When Nb3 Sn1 (Pm$\bar{3}$m, No. 221) (-1% (111) biaxial strain) is calculated with DFT (PBE), the electronic DOS in a window of about ±0.2 eV centered on the Fermi energy is 1.017 states/eV per atom, the strain energy E$_s$ is 3.797 meV atom⁻¹ and the mean in-plane stress σ$_∥$ (positive = tensile) is -2.968 GPa.